Calculated properties

crystal; symmetry; functional; ΔHf [eV/atom]
orthorhombic Cu3 Ni9 Ta4; Pmm2; r2SCAN; -0.24